monoclinic Ge2B2O7 [C2, monoclinic] was studied in r²SCAN, where its E_f equals -2.11 eV/atom.

Within PBEsol, antiperovskite MgCo3C [Pm-3m, cubic] is found to have an E_f of -0.11 eV/atom.